DFT results

| Formula | Case | Method | Remark | Result |
|---|---|---|---|---|
| reaction SiH* → H* + Si* on Si-terminated hexagonal MoSi2(10-11) | - | rev-vdW-DF2 | - | Si-H separation at the saddle point for the dissociating bond 1.64 Å; ν_imag of the transition state (magnitude, slab frozen) 442 cm⁻¹; net charge on the adsorbate at the saddle point (Bader partitioning) -0.18 e; ZPE correction to Ea,fwd -0.06 eV |
| surface decomposition of SiH2F* to SiHF* + H* on the Si termination of CoSi2(111) | - | rev-vdW-DF2 | - | Si-H separation at the saddle point for the dissociating bond 2.13 Å; ν_imag of the transition state (magnitude, slab frozen) 125 cm⁻¹; net charge on the adsorbate at the saddle point (Bader partitioning) -0.34 e; ZPE correction to Ea,fwd -0.05 eV |
| H-transfer step from adsorbed SiH2Cl to the Mo(321) surface, SiH2Cl* → SiHCl* + H* | - | rev-vdW-DF2 | - | Si-H separation at the saddle point for the dissociating bond 2.03 Å; ν_imag of the transition state (magnitude, slab frozen) 582 cm⁻¹; net charge on the adsorbate at the saddle point (Bader partitioning) -0.78 e; ZPE correction to Ea,fwd -0.07 eV |
| loss of hydrogen to the surface, cyclo[CH(SiH2)CHCHCHCH]* → cyclo[CH(SiH)CHCHCHCH]* + H*, on Si-terminated C54-TiSi2(111) | - | rev-vdW-DF2 | - | Si-H separation at the saddle point for the dissociating bond 2.20 Å; ν_imag of the transition state (magnitude, slab frozen) 79 cm⁻¹; net charge on the adsorbate at the saddle point (Bader partitioning) -0.62 e; ZPE correction to Ea,fwd -0.06 eV |
| H loss from SiHOCH(CH2N(CH3)2)(CH3)* to give SiOCH(CH2N(CH3)2)(CH3)* + H* on the Cu(111) facet | - | rev-vdW-DF2 | a lower path, on which other bonds change too, may exist | Si-H separation at the saddle point for the dissociating bond 1.82 Å; ν_imag of the transition state (magnitude, slab frozen) 294 cm⁻¹; net charge on the adsorbate at the saddle point (Bader partitioning) 0.12 e; ZPE correction to Ea,fwd -0.06 eV |
| surface decomposition of SiH2Cl2* to SiHCl2* + H* on the Si termination of NbSi2(10-12) | - | rev-vdW-DF2 | - | Si-H separation at the saddle point for the dissociating bond 1.95 Å; ν_imag of the transition state (magnitude, slab frozen) 436 cm⁻¹; net charge on the adsorbate at the saddle point (Bader partitioning) -0.73 e; ZPE correction to Ea,fwd -0.05 eV |
| reaction SiH3Cl* → SiH2Cl* + H* on Si-terminated ZrSi2(021) (axes c < a < b) | - | rev-vdW-DF2 | DFT didn't follow the whole path | Si-H separation at the saddle point for the dissociating bond 1.56 Å; ν_imag of the transition state (magnitude, slab frozen) 97 cm⁻¹; net charge on the adsorbate at the saddle point (Bader partitioning) -0.25 e; ZPE correction to Ea,fwd -0.05 eV |
| H-transfer step from adsorbed SiH3 to the Ru(0001) surface, SiH3* → SiH2* + H* | - | rev-vdW-DF2 | - | Si-H separation at the saddle point for the dissociating bond 2.24 Å; ν_imag of the transition state (magnitude, slab frozen) 264 cm⁻¹; net charge on the adsorbate at the saddle point (Bader partitioning) 0.27 e |
| surface decomposition of SiH2I* to SiHI* + H* on the Si termination of NiSi2(111) | - | rev-vdW-DF2 | - | Si-H separation at the saddle point for the dissociating bond 1.71 Å; ν_imag of the transition state (magnitude, slab frozen) 50 cm⁻¹; net charge on the adsorbate at the saddle point (Bader partitioning) -0.36 e; ZPE correction to Ea,fwd -0.06 eV |
| loss of one H atom from adsorbed SiH2N(CH3)2 to the Ni/Si-terminated NiSi(111) surface, leaving SiHN(CH3)2* and H* | - | rev-vdW-DF2 | the surface itself rearranges | Si-H separation at the saddle point for the dissociating bond 2.11 Å; ν_imag of the transition state (magnitude, slab frozen) 435 cm⁻¹; net charge on the adsorbate at the saddle point (Bader partitioning) -0.21 e; ZPE correction to Ea,fwd -0.07 eV |
| reaction SiH3N(CH3)2* → SiH2N(CH3)2* + H* on Ni-terminated δ-Ni2Si(100) (axes b < a < c) precovered with 1.3 iPr-amd per nm² | 1.57 nm² cell, iPr-amd: N,N'-diisopropylacetamidinate | rev-vdW-DF2 | the layer rearranges into a higher form than its reference, and a lower one may exist | Si-H separation at the saddle point for the dissociating bond 2.19 Å; ν_imag of the transition state (magnitude, slab frozen) 393 cm⁻¹; net charge on the adsorbate at the saddle point (Bader partitioning) -0.03 e; ZPE correction to Ea,fwd -0.03 eV |